DFT-PBEsol gives Pb<sub>2</sub>ZnSSe<sub>2</sub> (No. 119) a computed band gap of 0.74 eV. MACE-MPA-0 (machine-learned potential) gives LiCuH<sub>2</sub> (lithium copper hydride) (No. 194) a formation energy of -0.05 eV/atom. r²SCAN+rVV10 gives AlB<sub>2</sub>N<sub>3</sub> (No. 42) a formation energy of -1.19 eV/atom. SevenNet-l3i5 (machine-learned potential) predicts that MgZn<sub>4</sub>O<sub>5</sub> (magnesium zinc oxide) (No. 166) (under +1.12% shear between [0001] and [11-20]) has an energy relative to the unstrained cell of 0.214 meV/atom and a shear stress of 0.605 GPa. DFT-HSE06 predicts that a sheet of Mg2Cd2I5Cl3 (+4% biaxial strain in its plane) has a computed band gap of 3.42 eV. DFT-PBEsol gives InAg<sub>7</sub>O<sub>4</sub> (indium silver oxide) (No. 12) a volume of 17.7 Å³/atom. PBE0@PBE predicts that a freestanding sheet of GeSb<sub>2</sub>SeTe<sub>3</sub> (uniaxial strain ε<sub>yy</sub> = +3.6%, y in-plane and ⊥ shortest lattice vector) (remark: doubtful) has an ionization energy of 6.29 eV. SevenNet-l3i5 (machine-learned potential) gives ZrTi<sub>5</sub>N<sub>6</sub> (zirconium titanium nitride) (No. 12) (biaxial ε<sub>∥</sub> = -1%, (001) plane) a volume of 9.9 Å³/atom.